Simulation summary

We ran the study of adsorption in HSE06+D4 (starting from r²SCAN's structures) on the (001) surface of Rb3Cr7O12 in C2/m and found that its H* adsorption energy ΔE_ads (hybrid DFT, HSE06+D4) is -0.24 eV.
When the (100) surface of rock-salt NbC in Fm-3m is calculated with the study of adsorption in HSE06+D4 (starting from r²SCAN's structures), the H* adsorption energy ΔE_ads (hybrid DFT, HSE06+D4) is 0.27 eV.
We ran the study of adsorption in HSE06+D4 (starting from r²SCAN's structures) on RbWF₆(112̄0) surface in R3̄ (slab: large) and found that its H* adsorption energy ΔE_ads (hybrid DFT, HSE06+D4) is 0.67 eV.
We ran the study of adsorption in HSE06+D4 (starting from r²SCAN's structures) on Pt₈Ge₅As₃Se₈(001) surface in P1 (remark: on one of two sides that nearly tie) and found that its H* adsorption energy ΔE_ads (hybrid DFT, HSE06+D4) is -0.68 eV and its hydrogen adsorption energy minus sulfur adsorption energy using HSE06 with the D4 dispersion correction is -0.17 eV.
When Nb₂MoBC₂(010) surface in Cmcm is calculated with the study of adsorption in HSE06+D4 (starting from r²SCAN's structures), the H* adsorption energy ΔE_ads (hybrid DFT, HSE06+D4) is 0.06 eV.
When Zr₃In(001) surface in Pmma is calculated with the study of adsorption in HSE06+D4 (starting from r²SCAN's structures), the H* adsorption energy ΔE_ads (hybrid DFT, HSE06+D4) is -0.37 eV.
We ran the study of adsorption in HSE06+D4 (starting from r²SCAN's structures) on Hf₄Si₃As₅(001) surface in Pmm2 (remark: on one of two sides that nearly tie) and found that its H* adsorption energy ΔE_ads (hybrid DFT, HSE06+D4) is -0.51 eV.
We ran the study of adsorption in HSE06+D4 (starting from r²SCAN's structures) on Pt₈PTe₇(0001) surface in R3m and found that its H* adsorption energy ΔE_ads (hybrid DFT, HSE06+D4) is -0.35 eV.
When YAu₃Zn₂(010) surface in Cmmm is calculated with the study of adsorption in HSE06+D4 (starting from r²SCAN's structures), the H* adsorption energy ΔE_ads (hybrid DFT, HSE06+D4) is -0.29 eV, the adsorption energy E_ads of CO calculated using HSE06 with the D4 dispersion correction is -0.49 eV and the E_ads(H) − E_ads(CO) (HSE06+D4) is 0.20 eV.
We ran the study of adsorption in HSE06+D4 (starting from r²SCAN's structures) on Ti₃TaRu₃Cu₂(001) surface in I4mm and found that its H* adsorption energy ΔE_ads (hybrid DFT, HSE06+D4) is -1.15 eV, its adsorption energy E_ads of CO calculated using HSE06 with the D4 dispersion correction is -4.90 eV and its E_ads(H) − E_ads(CO) (HSE06+D4) is 3.75 eV.
We ran the study of adsorption in HSE06+D4 (starting from r²SCAN's structures) on Ni₃In₂Sb(0001) surface in P6/mmm and found that its H* adsorption energy ΔE_ads (hybrid DFT, HSE06+D4) is -0.71 eV, its S* adsorption energy ΔE_ads (hybrid DFT, HSE06+D4) is -1.37 eV and its hydrogen adsorption energy minus sulfur adsorption energy using HSE06 with the D4 dispersion correction is 0.66 eV.
When the (11-1) surface of PtIn in C2/m is calculated with the study of adsorption in HSE06+D4 (starting from r²SCAN's structures), the H* adsorption energy ΔE_ads (hybrid DFT, HSE06+D4) is -0.48 eV, the S* adsorption energy ΔE_ads (hybrid DFT, HSE06+D4) is -0.87 eV and the hydrogen adsorption energy minus sulfur adsorption energy using HSE06 with the D4 dispersion correction is 0.39 eV.
We ran the study of adsorption in HSE06+D4 (starting from r²SCAN's structures) on Mg₄CdO₅(001) surface in I4/m and found that its H* adsorption energy ΔE_ads (hybrid DFT, HSE06+D4) is 0.75 eV.
We ran the study of adsorption in HSE06+D4 (starting from r²SCAN's structures) on Hf₆PtC₄Cl₃(001) surface in C2/m and found that its H* adsorption energy ΔE_ads (hybrid DFT, HSE06+D4) is 0.55 eV.
We ran the study of adsorption in HSE06+D4 (starting from r²SCAN's structures) on the (001) surface of Pt8Ge5As3S8 in P1 (remark: on one of two sides that nearly tie) and found that its H* adsorption energy ΔE_ads (hybrid DFT, HSE06+D4) is -0.37 eV, its S* adsorption energy ΔE_ads (hybrid DFT, HSE06+D4) is 0.60 eV and its hydrogen adsorption energy minus sulfur adsorption energy using HSE06 with the D4 dispersion correction is -0.97 eV.
When the (110) surface of zinc-blende BP in F-43m is calculated with the study of adsorption in HSE06+D4 (starting from r²SCAN's structures), the H* adsorption energy ΔE_ads (hybrid DFT, HSE06+D4) is -0.37 eV.
When Ag₂HgSiSe₂S₂(100) surface in C2 is calculated with the study of adsorption in HSE06+D4 (starting from r²SCAN's structures) (remark: at this coverage), the H* adsorption energy ΔE_ads (hybrid DFT, HSE06+D4) is 1.11 eV.
When CoNi₃Si₄(012) surface in P2₁/m is calculated with the study of adsorption in HSE06+D4 (starting from r²SCAN's structures), the H* adsorption energy ΔE_ads (hybrid DFT, HSE06+D4) is -0.76 eV, the S* adsorption energy ΔE_ads (hybrid DFT, HSE06+D4) is -1.56 eV and the hydrogen adsorption energy minus sulfur adsorption energy using HSE06 with the D4 dispersion correction is 0.81 eV.
When MgCd₂O₃(131) surface in C2/m is calculated with the study of adsorption in HSE06+D4 (starting from r²SCAN's structures) (remark: at this coverage), the H* adsorption energy ΔE_ads (hybrid DFT, HSE06+D4) is -0.22 eV.
We ran the study of adsorption in HSE06+D4 (starting from r²SCAN's structures) on the (11-20) surface of 2H-SiC in P63mc (slab: large) and found that its H* adsorption energy ΔE_ads (hybrid DFT, HSE06+D4) is -0.71 eV.
When the (001) surface of β′-MoO3 in P21/c is calculated with the study of adsorption in HSE06+D4 (starting from r²SCAN's structures), the H* adsorption energy ΔE_ads (hybrid DFT, HSE06+D4) is -0.79 eV.
We ran the study of adsorption in HSE06+D4 (starting from r²SCAN's structures) on NiCuZnAl(110) surface in F4̄3m and found that its H* adsorption energy ΔE_ads (hybrid DFT, HSE06+D4) is -0.39 eV.
When NbV₃O₁₀(001) surface in P4̄m2 is calculated with the study of adsorption in HSE06+D4 (starting from r²SCAN+rVV10's structures), the H* adsorption energy ΔE_ads (hybrid DFT, HSE06+D4) is -0.99 eV.
We ran the study of adsorption in HSE06+D4 (starting from r²SCAN's structures) on Hf₃Tl₂C₂(0001) surface in R3̄m and found that its H* adsorption energy ΔE_ads (hybrid DFT, HSE06+D4) is 0.26 eV.